{"compound": "monoclinic TeSeO₆", "space_group": "C2", "method": "HSE06@PBE", "theoretical minimum direct energy gap [eV]": 4.130}
{"compound": "WMoSe4", "space_group": "Pmma", "method": "PBE+D3(BJ)", "cell length a [Å]": 12.76, "unit cell dimension b [Å]": 3.280, "unit cell dimension c [Å]": 5.682, "crystal density [g/cm^3]": 8.320, "⟨dNN⟩ [Å]": 2.531, "average spacing between adjacent layers [Å]": 6.378}
{"compound": "hexagonal WVS₄", "space_group": "P6̄m2", "system": "Br_S (next to 3 V), 25% Br substitution", "method": "vdW-DF-C09", "remark": "doubtful: the average over energy may be far from the value at the Fermi level itself, and can even change the other way", "average DOS within approximately ±0.4 eV of the Fermi level [states/eV per atom]": 0.117}
{"compound": "VF2", "space_group": "P42/mnm", "system": "neutral F vacancy, under +0.5% of biaxial strain in the (001) plane, 24-atom cell", "method": "PBEsol", "mean radial shift ⟨Δr⟩ of the defect's first neighbours (negative if inward) [Å]": -0.093, "maximum host-atom displacement Δr_max [Å]": 0.122}
{"compound": "trigonal ScGa₃Al₂N₆", "space_group": "P3m1", "method": "LDA", "cell length a [Å]": 3.180, "unit cell dimension c [Å]": 15.44}
{"compound": "CrMoCN", "space_group": "P-6m2", "system": "(11-20) surface, 4.2 Å film", "method": "PBE", "remark": "doubtful: it includes the strain energy of another functional's geometry", "surface formation energy [J/m^2]": 2.99}
{"compound": "D011 NiAl₃", "method": "optB88-vdW", "average DOS within approximately ±0.4 eV of the Fermi level [states/eV per atom]": 0.273}
{"compound": "trigonal ScGaS₃", "space_group": "P3m1", "system": "ultrathin sheet, 1L", "method": "TPSS", "remark": "doubtful", "electron affinity (EA) [eV]": 3.78}